First-principles data

Q: What does r²SCAN give for Ag₂ZnO₄ in Fd3̄m, cubic?
A: The ΔE_f is -0.3 eV/atom.

Q: What does r2SCAN+rVV10 give for MgFeAlS₄ in P3m1, trigonal?
A: The ΔE_f is -1.1 eV/atom.

Q: What does r2SCAN+rVV10 give for AlHTe in Immm, orthorhombic?
A: The magnetic moment per atom is 0.0 μB/atom.

Task: estimate the r2SCAN+U result for NiIn₂O₅ in C2/c, monoclinic.
Answer: ρ 6.95 g cm⁻³ and formation energy ΔE_cp relative to the most competing phases 152 meV atom⁻¹

Task: estimate the r²SCAN result for Ga₂N in R3̄m, rhombohedral.
Answer: ΔE_f -0.2 eV/atom

Task: estimate the r²SCAN result for ScMg₂Si₂ in P1̄, triclinic.
Answer: V/N 21 Å^3/atom

Task: estimate the DD-r2SCANH result for PON in C2, monoclinic.
Answer: lowest direct band-to-band transition energy minus band gap in DD-r2SCANH 0.27 eV

Task: estimate the r2SCANh result for Cs₂BiCu₃S₄ in P2₁/m, monoclinic.
Answer: ΔE_f -0.7 eV/atom